DFT results

Calculations on the neutral copper interstitial in Na3As-type Na₃Sb (24-atom simulation cell) with DFT (r2SCAN) (remark: doubtful: the moment doesn't fit the electron count, so bands are partly filled on this k-mesh) yield a net spin moment of the cell of 0.847 μB and a largest spin moment on one atom of 0.015 μB.
With DFT-PBE, we obtain for a neutral vacancy on the germanium sublattice in rutile GeO₂ (24-atom simulation cell) a net spin moment of the cell of 3.9 μB and a largest spin moment on one atom of 0.359 μB.
With DFT-PBEsol, we obtain for a nitrogen substitutional on carbon in zincblende SnC [F4̄3m] (substituted fraction x = 1/16) (remark: doubtful) a net spin moment of the cell of 0.124 μB and a largest spin moment on one atom of 0.010 μB.
Calculations on a phosphorus substitutional on selenium in Al₂SeS [P6̄m2] (doped at 1 in 8, biaxially strained by -2.25% in the (0001) plane) with r2SCAN+D4 (remark: doubtful: this method may have relaxed the cell to another structure than the given one) yield a net spin moment of the cell of 0.994 μB and a largest spin moment on one atom of 0.241 μB.